First-principles data

DFT-r2SCAN gives monoclinic Y$_{3}$LuCo$_{4}$ [Cm, no. 8] a min. Co–1NN distance of 2.188 Å and a longest Co–neighbour distance in the first coordination sphere of 2.196 Å.